Sr2RuAuSi2 [P-4m2, tetragonal]
functional: PBEsol
bulk modulus: 34 GPa